DFT results

crystal & space group & system & theory & remark & ionization potential [eV] \\
\hline
ordered W0.5Mo0.5O3 & No. 26 & ultrathin sheet, layer count 2 & DFT-r2SCAN & doubtful & 9.1 \\